Computed values

Calculations on tetragonal Zr3TiS8 (space group No. 121) with PBEsol yield a ρ_calc of 4.026 g/cm³, a ⟨d_NN⟩ of 2.430 angstrom, a cell length a of 6.130 angstrom, a c of 12.69 angstrom and an average distance from the S site to its first coordination shell of 2.486 angstrom.
Calculations on orthorhombic potassium metasilicate (space group No. 36) with PBEsol yield a ρ_calc of 2.564 g/cm³, a ⟨d_NN⟩ of 1.972 angstrom, a cell length a of 11.55 angstrom, a unit cell dimension b of 6.536 angstrom, a c of 5.293 angstrom and a ⟨d_NN⟩ (K site, 5-fold coordination) of 2.699 angstrom. Experiment gives K2SiO3 (phase not stated) a density of 2.27 g/cm³.
Calculations on tetragonal zirconium diselenide (space group No. 137) with PBE yield a ρ_calc of 5.681 g/cm³, a ⟨d_NN⟩ of 2.700 angstrom, a cell length a of 4.653 angstrom, a c of 6.729 angstrom and a ⟨d_NN⟩ (Se site, 2-fold coordination) of 2.700 angstrom. In experiments on ZrSe2 (hexagonal, P-3m1), the density is 5.48 g/cm³.
Calculations on Sn7SiC8 (space group P3m1) with rev-vdW-DF2 yield a ρ_calc of 6.189 g/cm³, a ⟨d_NN⟩ of 2.059 angstrom, a cell length a of 3.212 angstrom, a c of 28.69 angstrom and an average distance from the Sn site to its first coordination shell of 2.141 angstrom.
Calculations on trigonal KPtS6I (space group No. 149) with PBEsol yield a ρ_calc of 3.800 g/cm³, a ⟨d_NN⟩ of 2.456 angstrom, a cell length a of 6.144 angstrom, a c of 7.399 angstrom and a ⟨d_NN⟩ (Pt site, 6-fold coordination) of 2.346 angstrom.
With PBEsol, we obtain for rhombohedral InScGaAlSe6 (space group No. 146) a ρ_calc of 5.350 g/cm³, a ⟨d_NN⟩ of 2.563 angstrom, a cell length a of 6.605 angstrom, a c of 18.00 angstrom and an average distance from the Se site to its first coordination shell of 2.621 angstrom.
With PBE, we obtain for hexagonal RuAg (space group No. 187) a ρ_calc of 10.99 g/cm³, a ⟨d_NN⟩ of 2.745 angstrom, a cell length a of 2.745 angstrom, a c of 4.839 angstrom and a ⟨d_NN⟩ (Ru site, 12-fold coordination) of 2.818 angstrom.
Calculations on orthorhombic ZrCo3Si4 (space group No. 25) with PBE yield a ρ_calc of 6.079 g/cm³, a ⟨d_NN⟩ of 2.383 angstrom, a cell length a of 3.827 angstrom, a unit cell dimension b of 5.731 angstrom, a c of 4.737 angstrom and an average distance from the Co site to its first coordination shell of 2.632 angstrom.
Calculations on rhombohedral Co2Au3 (space group No. 166) with PBE yield a ρ_calc of 15.18 g/cm³, a ⟨d_NN⟩ of 2.707 angstrom, a cell length a of 2.823 angstrom, a c of 33.71 angstrom and a ⟨d_NN⟩ (Au site, 12-fold coordination) of 2.822 angstrom.
Calculations on ScAl5N6 (space group R3) with PBEsol yield a ρ_calc of 3.324 g/cm³, a ⟨d_NN⟩ of 1.906 angstrom, a cell length a of 5.537 angstrom, a c of 14.90 angstrom and a ⟨d_NN⟩ (Sc site, 4-fold coordination) of 2.068 angstrom.
Calculations on Mn2FePt3 (space group Pmmm) with PBEsol (remark: not the ground state) yield a ρ_calc of 14.88 g/cm³, a ⟨d_NN⟩ of 2.667 angstrom, a cell length a of 2.781 angstrom, a unit cell dimension b of 3.628 angstrom, a c of 8.302 angstrom and a ⟨d_NN⟩ (Pt site, 12-fold coordination) of 2.706 angstrom.
Calculations on orthorhombic Li2Sr2PAs (space group No. 25) with PBE yield a ρ_calc of 3.469 g/cm³, a ⟨d_NN⟩ of 2.752 angstrom, a cell length a of 4.307 angstrom, a unit cell dimension b of 4.351 angstrom, a c of 7.534 angstrom and a ⟨d_NN⟩ (Sr site, 12-fold coordination) of 3.309 angstrom.
Calculations on monoclinic As2Sb2SeTe5 (space group No. 8) with PBE+D3(BJ) yield a ρ_calc of 6.503 g/cm³, a ⟨d_NN⟩ of 2.738 angstrom, a cell length a of 14.54 angstrom, a unit cell dimension b of 4.085 angstrom, a c of 9.600 angstrom and a lattice parameter β (conventional cell) of 96.00 degrees.
Calculations on trigonal Mg2Cd4S3Se3 (space group No. 156) with r2SCAN yield a ρ_calc of 4.378 g/cm³, a ⟨d_NN⟩ of 2.545 angstrom, a cell length a of 4.208 angstrom, a c of 20.56 angstrom and a ⟨d_NN⟩ (Cd site, 4-fold coordination) of 2.585 angstrom.
With PBE, we obtain for cubic HfZr2In (space group No. 225) a ρ_calc of 8.889 g/cm³, a ⟨d_NN⟩ of 3.067 angstrom, a cell length a of 7.084 angstrom and a ⟨d_NN⟩ (In site, 8-fold coordination) of 3.067 angstrom.
Calculations on hexagonal Mg2Bi (space group No. 191) with PBE yield a ρ_calc of 5.409 g/cm³, a ⟨d_NN⟩ of 3.110 angstrom, a cell length a of 5.110 angstrom, a c of 3.497 angstrom and a ⟨d_NN⟩ (Mg site, 11-fold coordination) of 3.311 angstrom.
With PBEsol, we obtain for PbZnSeTe (space group R3m) a ρ_calc of 6.024 g/cm³, a ⟨d_NN⟩ of 2.626 angstrom, a cell length a of 4.332 angstrom, a c of 24.38 angstrom and a ⟨d_NN⟩ (Pb site, 4-fold coordination) of 3.002 angstrom.
Calculations on trigonal HfCrO2 (space group No. 150) with PBEsol yield a ρ_calc of 9.883 g/cm³, a ⟨d_NN⟩ of 2.048 angstrom, a cell length a of 5.091 angstrom, a c of 5.895 angstrom and an average distance from the Cr site to its first coordination shell of 2.115 angstrom.
With PBE, we obtain for monoclinic CuNbO3 (space group No. 12) a ρ_calc of 4.338 g/cm³, a ⟨d_NN⟩ of 1.889 angstrom, a cell length a of 5.427 angstrom, a unit cell dimension b of 9.585 angstrom, a c of 6.434 angstrom and a lattice parameter β (conventional cell) of 110.7 degrees.
With PBE+D3(BJ), we obtain for trigonal TaMoSe3Te (space group No. 156) a ρ_calc of 8.276 g/cm³, a ⟨d_NN⟩ of 2.592 angstrom, a cell length a of 3.405 angstrom, a c of 12.82 angstrom and a ⟨d_NN⟩ (Ta site, 6-fold coordination) of 2.591 angstrom.
With r2SCAN, we obtain for fluorite-type germania a ρ_calc of 6.468 g/cm³, a ⟨d_NN⟩ of 2.059 angstrom, a cell length a of 4.754 angstrom and a shortest distance between germanium and a neighbouring atom of 2.059 angstrom. As measured, GeO2 (phase not stated) has a density of 4.228 g/cm³ (given as specific gravity).
Calculations on LaNbO4 (space group P-4m2) with PBEsol yield a ρ_calc of 6.624 g/cm³, a ⟨d_NN⟩ of 2.152 angstrom, a cell length a of 3.607 angstrom, a c of 5.698 angstrom and a ⟨d_NN⟩ (La site, 4-fold coordination) of 2.280 angstrom. Experiment gives LaNbO4 (monoclinic, C2/c) a density of 5.906 g/cm³ (powder, X-ray density, XRD unit cell).
Calculations on Fe2OS (space group P3m1) with PBEsol (remark: not the ground state; doubtful) yield a ρ_calc of 5.628 g/cm³, a ⟨d_NN⟩ of 1.928 angstrom, a cell length a of 3.207 angstrom, a c of 5.291 angstrom and a ⟨d_NN⟩ (Fe site, 4-fold coordination) of 2.005 angstrom.
With r2SCAN, we obtain for IrAg (space group Cmmm) a ρ_calc of 15.80 g/cm³, a ⟨d_NN⟩ of 2.722 angstrom, a cell length a of 2.738 angstrom, a unit cell dimension b of 4.707 angstrom, a c of 4.896 angstrom and a ⟨d_NN⟩ (Ag site, 10-fold coordination) of 2.758 angstrom.